Calculations on the neutral Zn vacancy (site 2 of 8) in ordered Mg₀.₁Cd₀.₁Zn₀.₈Te in No. 1 (40 atoms per supercell, pure elements as reference) with MACE-MPA-0+D3(BJ) (machine-learned potential) yield a formation enthalpy of 1.77 eV.

Calculations on the β-tellurium trioxide (101̄0) surface (5.7 Å slab) with r2SCAN yield an electron affinity (EA) of 7.51 eV.

Calculations on Ta₂Nb₂Pt₅ in No. 71 with PBEsol yield a density of states N(E) averaged over approximately EF ± 0.4 eV of 0.900 states/eV per atom and an excess enthalpy over a mechanical mixture of I4/mmm Ta₄Pt₅ and I4/mmm Nb₄Pt₅ of -1.814 meV/atom.

With r2SCAN, we obtain for the (110) surface of Y3Au2Ge4 in C2/m (8.0 Å film) an avg. NN distance rNN of 2.625 Å, a distance between the top and bottom atomic planes of the slab of 6.495 Å and a shortest nearest-neighbor distance of 2.470 Å.

Calculations on the ErCuPb (101̄0) surface in No. 186 (3.9 Å slab) with PBEsol yield a work function of 4.02 eV.

Calculations on Cs2KHSe2O8 in C2/m with MACE-MPA-0 (machine-learned potential) yield a formation energy from the elements of -1.43 eV/atom.

With PBEsol, we obtain for Fe₄PtPd in No. 10 a net spin moment of 1.89 μB/atom.

Calculations on P replacing C in Ta₃AlC₂ in No. 194 (site fraction 1/16) with r²SCAN+SOC (remark: doubtful: it includes the strain energy of another functional's geometry) yield a substitutional energy of 2.56 eV.

With HSE06, we obtain for a (101̄0)-oriented film of beryllium nitride (Be₃N₂) (≈7-Å-thick layer) a calculated lowest direct bandgap of 3.956 eV.

With r2SCAN, we obtain for Ag replacing Pd (next to 4 Au and 8 Pd) in Pd₅Au₂Cu in No. 139 (site fraction 1/20) an a-axis lattice constant of 5.527 Å, a c of 7.990 Å, a mean dopant-site bond length (CN = 12) of 2.795 Å and a ΔV_atom/V_atom of 0.448 %.

With LDA, we obtain for S substituting for O in Ru4Cu3O12 in Im-3 (1 in 24) (remark: doubtful: it includes the strain energy of another functional's geometry) a substitutional energy of 2.89 eV.

With N12, we obtain for β-nickel pyrophosphate (remark: not the ground state) a maximum atom-resolved spin moment of 1.593 μB.

Calculations on a neutral Ni-on-Co antisite defect in LaCoNi in No. 187 (24 atoms per supercell, pure elements as reference) with HSE06 (remark: doubtful: it includes the strain energy of another functional's geometry) yield a formation enthalpy of -1.40 eV.

With HSE06, we obtain for the neutral vanadium vacancy (next to 4 Ti and 4 V) in TiV₃ in No. 225 (supercell size: 32 atoms, chemical potential limit: V-rich) (remark: doubtful: it includes the strain energy of another functional's geometry) a formation enthalpy of 0.44 eV.

Calculations on PdNi₇ in No. 225 with r2SCAN yield a density of states N(E) averaged over approximately EF ± 0.4 eV of 1.135 states/eV per atom, a spin polarization around the Fermi energy of -74.34 % and a maximum atom-resolved spin moment of 0.856 μB.

With LDA, we obtain for the (001) surface of Mg2GaAl2 in P2/m (13.8 Å film) (remark: doubtful: it includes the strain energy of another functional's geometry) an E_surf of 1.11 J/m².

Calculations on Cd₇S₆Se in No. 1 with HSE06 yield a calculated widest gap in the density of states around EF of 1.951 eV and a calculated HOMO-LUMO gap of 1.951 eV.

Calculations on the neutral Mg vacancy (site 3 of 4) in Ca₃Mg₇Ag₄ in No. 12 (42 atoms per supercell) with r2SCAN yield a density of states N(E) averaged over approximately EF ± 0.4 eV of 0.491 states/eV per atom.

Calculations on K substituting for Hf in HfWSi in Pnma (1 in 8) with r2SCAN yield a substitutional energy of 5.65 eV.

With PBEsol, we obtain for the neutral C vacancy (site 1 of 2) in ZrNb₂C₃ in No. 71 (30 atoms per supercell) a density of states N(E) averaged over approximately EF ± 0.4 eV of 0.311 states/eV per atom.

With PBEsol, we obtain for the (10-10) surface of ScTiIr in P-62m (9.4 Å film) a calculated energy band gap of 0.00 eV.

With r2SCAN, we obtain for ordered Sn₀.₄Ge₀.₆S₀.₂Te₀.₈ in No. 8 a formation energy from the elements of -0.13 eV/atom.

With r2SCAN, we obtain for F replacing O in cupric oxide (CuO) in No. 131 (x_F = 25%) a density of states N(E) averaged over approximately EF ± 0.4 eV of 0.672 states/eV per atom.

Calculations on Sn substituting for V in Ti2V2C3N in R-3m (1 in 8) with PBEsol yield a density of states N(E) averaged over approximately EF ± 0.4 eV of 0.430 states/eV per atom.